| crystal | symmetry | system | method | remark | result |
|---|---|---|---|---|---|
| orthorhombic scandium vanadate (ScVO₄) | Cmcm | - | GAM | - | mean electron effective mass 1.19 electron masses |
| FeNi5P | P4/mmm | - | hybrid DFT (HSE06) | - | net magnetic moment 0.74 μB per atom |
| orthorhombic NbMo₂ReS₈ | Pmm2 | fluorine substituting for sulfur (F_S) (next to 1 Mo and 2 Nb), on 1 of 16 sublattice sites | HSE06+D3(BJ) | - | substitution energy -1.73 eV |
| tetragonal YSc₂Pd₃ | P4/mmm | - | SevenNet-0 (machine-learned potential) | without LO-TO splitting | highest zone-center phonon frequency 175 cm⁻¹ |
| tetragonal CaMnSb₂(101) slab | P4/nmm | slab thickness = 11.9 Å | hybrid DFT (HSE06) | not the ground state; doubtful: it includes the strain energy of another functional's geometry | surface energy 0.76 J/m² |
| monoclinic Sr₂Mn₂SnO₈ | C2/m | - | hybrid DFT (HSE06) | - | lattice constant a 11.71 Å; lattice constant b 5.904 Å; lattice constant c 5.300 Å; density 5.127 g/cm³; mean distance to the nearest neighbour 1.992 Å; β of the conventional cell 109.9 ° |
| NaIrS2 | P-3m1 | (11-20) surface, 7.3 Å film | SCAN+rVV10 | - | electron affinity 4.11 eV |
| orthorhombic Sn₂SiGe₃ | Pmm2 | phosphorus substituting for germanium (P_Ge) (next to 2 Ge and 2 Si), on 1 of 12 sublattice sites | hybrid DFT (HSE06) | - | density of states within about 0.4 eV of the Fermi level 0.151 states/eV per atom |
| monoclinic Cd₆S₂Se₃Te | Cm | bismuth substituting for selenium (Bi_Se) (site 2 of 3), on 1 of 9 sublattice sites | DFT (r2SCAN) | - | calculated widest gap near the Fermi level 0.383 eV; calculated gap between filled and empty levels 0.383 eV |
| orthorhombic ordered Ga₀.₈₇₅Al₀.₁₂₅As | Cmm2 | silicon substituting for arsenic (Si_As) (site 1 of 4), on 1 of 16 sublattice sites | SevenNet-l3i5 (machine-learned potential) | - | substitution energy 1.09 eV |
| hexagonal Mg₂NiSi | P6₃/mmc | - | hybrid DFT (HSE06) | - | density of states within about 0.4 eV of the Fermi level 0.249 states/eV per atom |
| orthorhombic Zr₄Co | Ibam | - | DFT (LDA) | - | density of states within about 0.2 eV of the Fermi level 1.389 states/eV per atom |